Mg₂In₇ (P3̄1m), (101̄0) surface, 10.3 Å thick by r²SCAN -> surface energy σ 0.52 J m⁻²
CsCuAs (C2/m) by r²SCAN -> shortest interatomic contact 2.317 Å
Fe₃Co₂Ni₃ (P3m1) by HSE (remark: doubtful: the cell isn't fully relaxed) -> average DOS within approximately ±0.4 eV of the Fermi level 0.568 states/eV per atom, DOS spin polarization near EF -62.92 %, largest atomic spin magnetic moment 3.094 μ_B
HfTaVC₂ (R3m), (112̄0) surface, 6.2 Å thick by r²SCAN -> E_vac − EF 3.34 eV
HfNbTa₂C₄ (P1̄) by r²SCAN -> unit-cell parameter a 3.185 Å, b 5.524 Å, length of lattice vector c 5.519 Å, theoretical density 12.36 g/cm³, average distance from each atom to its closest neighbor 2.235 Å, average distance between Ta and its 6 nearest neighbours 2.233 Å
EuSnF₇ (P2₁) by HSE -> calculated energy band gap 5.12 eV
Ba2TlPCl2 (P-6m2), (11-20) surface, 6.7 Å film by r²SCAN -> surface energy σ 0.44 J m⁻²
HfCoAl (P31m), neutral cobalt monovacancy (V_Co) (6-fold site), cell size N_atoms = 27 by HSE03 -> average DOS within approximately ±0.4 eV of the Fermi level 0.475 states/eV per atom
LiCrBr₄ (P2/m), two-dimensional crystal, 1-layer by r²SCAN+rVV10 -> harmonic average of the effective mass of holes over crystal directions 0.873 m0, largest atomic spin magnetic moment 2.950 μ_B
TaVW4Mo2 (P-4m2), neutral Ta-on-V antisite, 32-atom cell, from the pure elements by GGA-PBEsol -> ΔEf -0.06 eV
NbW₄Mo (P3m1), (112̄0) surface, 6.7 Å thick by r²SCAN+SOC (remark: doubtful: it includes the strain energy of another functional's geometry) -> surface energy σ 3.38 J m⁻²
YCuS₂ (P2₁2₁2₁), (001) surface, 6.2 Å thick by HISS -> ionization energy 6.62 eV
In4Ga2TeSe5 (P3m1), Ge substituting for Ga (next to 1 In and 3 Se), 1 in 6 by rev-vdW-DF2 -> calculated largest spacing between adjacent energy levels near the Fermi level 0.434 eV, calculated electronic gap between occupied and empty levels 0.000 eV
Cs2PoCl2Br4 (I4/mmm), (101) surface, 18.8 Å film by HSE -> average distance from each atom to its closest neighbor 2.936 Å, film thickness (nucleus to nucleus) 16.13 Å, shortest interatomic contact 2.597 Å
Ag₂PO₄ (Fddd), (001) surface, 11.8 Å thick by r²SCAN -> surface energy σ 0.64 J m⁻²
Ca₂PbI₆ (P3̄1m), two-dimensional crystal, 2-layer-thick film by HSE06+D3 -> ionization energy 7.00 eV
Ra2CuPoO6 (Fm-3m) by r²SCAN -> unit-cell parameter a 8.377 Å
SnGe2SiSe7S (P1) by revPBE0 -> calculated energy band gap 3.56 eV
tetragonal AgGaS₂ by HSE -> unit-cell parameter a 5.771 Å, length of lattice vector c 10.46 Å; vs measured: a = 5.75 Å (chalcopyrite, 300 K)
PdNi4AlP (P4/mmm), Co substituting for Pd, 1 in 4 by r²SCAN+SOC (remark: doubtful: the average over energy may be far from the value at the Fermi level itself, and can even change the other way) -> average DOS within approximately ±0.4 eV of the Fermi level 0.416 states/eV per atom
CaH₂F₄ (Fddd), (010) surface, 7.5 Å thick by r²SCAN -> ionization energy 8.98 eV
MgCd₂Te₃ (P2₁), neutral tellurium monovacancy (V_Te) (site 3 of 3), 24-atom simulation cell, with respect to the elemental phases by r²SCAN -> ΔEf 3.23 eV
Mn5Si3-type Zr5Si3 (P63/mcm), Ta substituting for Zr (8-fold site), 1 in 20 by r²SCAN+SOC -> average DOS within approximately ±0.4 eV of the Fermi level 0.482 states/eV per atom
Ba2Sr2Ca3 (R-3m), La substituting for Ca (next to 3 Ba, 1 Ca and 4 Sr), 1 in 12 by HSE (remark: doubtful: it includes the strain energy of another functional's geometry) -> substitution energy 0.47 eV
NbNi₂ (Fd3̄m), titanium substituting for niobium (Ti_Nb), 1 out of 8 by GGA-PBEsol -> average DOS within approximately ±0.4 eV of the Fermi level 1.392 states/eV per atom, DOS spin polarization near EF 2.05 %
Hf2N (P-3m1) by optB86b-vdW -> calculated energy band gap 0.00 eV
AgGaO2 (Pna21), (100) surface, 13.6 Å film by SevenNet-0 (machine-learned potential) -> surface energy σ 0.71 J m⁻²
W2OF8 (C2/m), Ta substituting for W, 1 in 6 by rVV10 -> average DOS within approximately ±0.4 eV of the Fermi level 0.521 states/eV per atom
LaTa₂N₄ (Cmcm), yttrium substituting for lanthanum (Y_La), 1 out of 6 by HSE -> average DOS within approximately ±0.4 eV of the Fermi level 0.134 states/eV per atom
Sn₂Ge₃SiN₈ (Imm2), neutral tin monovacancy (V_Sn), 28-atom simulation cell, with respect to the elemental phases by r²SCAN (remark: doubtful) -> ΔEf 6.20 eV
NbMoAlC (P63mc) by PBEsol+DMFT -> max. long-lived d moment (PM state) 0.079 μ_B, largest unscreened (instantaneous) d-shell local moment 1.745 μ_B
CuS₂ (R3̄m), (101̄0) surface, 8.4 Å thick by vdW-DF-C09 (remark: doubtful: the cells may differ in a second way, such as a distortion that only some of them made, so their differences needn't come from the stated change) -> average DOS within approximately ±0.2 eV of the Fermi level 0.355 states/eV per atom